DFT results

At the a mean-field microkinetic model on rev-vdW-DF2 (worse than guessing on published processes) level, Ru growth on Ru(0001) by thermal ALD with sequential pulses of Ru(η6-ethylbenzene)(η4-1,3-cyclohexadiene) and H2 (doses: 10 Pa for 2 s then 100 Pa for 10 s, with 5 s purges, PhEt: ethylbenzene, chd: 1,3-cyclohexadiene) (remark: this model missed its lab check; the model has no sink for the precursor's carbon, so any that stays limits growth; no growth of Ru, with solid C favoured; that may be false, as this functional puts deposition too far uphill) shows a net growth per cycle (GPC) of Ru at 200 °C of 0.00 atoms/nm² and a net growth per cycle (GPC) of Ru at 300 °C of 0.081 atoms/nm².